Computed values

With RPBE, we obtain for trigonal Ca3SSe2 (space group P3m1, #156) (remark: doubtful: it includes the strain energy of another functional's geometry) a ΔE relative to the P-6m2 ordered structure (38% unlike pairs) of -4.907 meV per atom.